Q: What does r²SCAN give for Ti3Co2Zn (space group P4/mmm)?
A: The electronic density of states near the Fermi level (within about 0.4 eV) is 1.041 states/eV per atom.

Task: estimate the r²SCAN result for HfCrCo (space group Amm2).
Answer: lattice parameter along the a axis 8.203 angstrom, lattice constant b 4.933 angstrom and lattice parameter c 8.216 angstrom

Task: estimate the r²SCAN result for a neutral Ti vacancy (13-fold site) in Ti6CuGa2 (space group P-62m) (27-atom cell).
Answer: electronic density of states near the Fermi level (within about 0.4 eV) 1.019 states/eV per atom

Q: What does HSE give for Na3BaCa2Sb2Bi (space group Amm2)?
A: The reciprocal of the direction-averaged inverse hole effective mass is 0.296 m₀ and the alloy formation enthalpy from the P-62m parent compounds Na3Ba3Sb2Bi and Na3Ca3Sb2Bi is 5.135 meV atom⁻¹.

Q: What does GGA-PBEsol give for the (101) face of nickel monoselenide (NiSe) (space group P4_2/mnm) (9.3 Å film)?
A: The work function φ is 5.10 eV.

Task: estimate the r²SCAN+D3(BJ) result for a neutral Nb vacancy (VNb) in WNbS4 (space group P-6m2) (24-atom cell).
Answer: mean outward displacement of first-shell atoms from the defect site 0.043 angstrom and largest host-atom relaxation distance 0.068 angstrom

Task: estimate the GGA-PBEsol result for substitutional Sr on the Eu site (SrEu) in EuPt4In (space group F-43m) (1 in 4).
Answer: electronic density of states near the Fermi level (within about 0.4 eV) 1.230 states/eV per atom, near-E_F spin polarization 68.10 %, net μ_spin per cell 19.73 μ_B and maximum spin magnetic moment on a single atom 6.600 μ_B

Q: What does r²SCAN+rVV10 give for the (010) surface of Cu2AsSe2S (space group Cmc21) (3.7 Å film)?
A: The calculated energy band gap is 0.00 eV.

Task: estimate the r²SCAN result for Al substituting for Ge (site 3 of 7) in Sn3Ge7Si2 (space group Cm) (1 in 21).
Answer: energy of substitution 0.18 eV

Q: What does GGA-PBEsol give for substitutional As on the S site (AsS) (site 2 of 6) in MgCd5S6 (space group P3m1) (1 in 18)?
A: The energy of substitution is 2.38 eV.

Q: What does HSE give for a slab cut parallel to the (001) plane of Ir6NiGa5 (about 13 Å thick ({110} on the underlying cubic axes), with Al for the outermost Ga) (remark: doubtful)?
A: The work function φ is 5.00 eV.

Q: What does r²SCAN+SOC give for BaZnAl3 (space group I-4m2)?
A: The electronic density of states near the Fermi level (within about 0.2 eV) is 0.337 states/eV per atom.